DFT results

Within optB88-vdW//rev-vdW-DF2, the reaction CH3CH2OH* → CH3CHOH* + H* on Ru(0001) precovered with 5.9 Cl per nm² (1.02 nm² cell) (remark: the same calculation in rev-vdW-DF2 missed its lab check on clean surfaces' barriers; any barrier to entering the layer is left out) is found to have an ETS relative to the gas-phase reactant of -0.08 eV.